Calculated properties

r2SCAN meta-GGA predicts that orthorhombic Pt$_{3}$Sn$_{2}$(100) surface [Cmcm, orthorhombic] has a surface energy per unit area of 1.14 J/m².
r2SCAN meta-GGA gives orthorhombic Gd$_{2}$Mo$_{3}$O$_{12}$(110) surface (remark: perhaps lowered by a distortion) a surface energy per unit area of 0.56 J/m².
r2SCAN meta-GGA predicts that inverse spinel Mg$_{2}$SnO$_{4}$(211) surface [Imma, orthorhombic] has a surface energy per unit area of 1.53 J/m².
r2SCAN meta-GGA predicts that trigonal NiCuSb$_{2}$(11-20) surface [P-3m1, trigonal] (non-spin-polarized) has a surface energy per unit area of 0.85 J/m².
r2SCAN meta-GGA predicts that tetragonal Ba$_{2}$CuIrO$_{6}$(123) surface [I4/m, tetragonal] (remark: may be polar) has a surface energy per unit area of 0.89 J/m².
r2SCAN meta-GGA gives the (21-31) surface of Bi6MoO12 [R-3] (remark: perhaps lowered by a distortion) a surface energy per unit area of 0.42 J/m².
r2SCAN meta-GGA predicts that trigonal PrTiSbO$_{6}$(10-11) surface [P312, trigonal] has a surface energy per unit area of 1.03 J/m².
r2SCAN meta-GGA gives the (061) surface of ScSi3 [Cmcm] a surface energy per unit area of 1.19 J/m².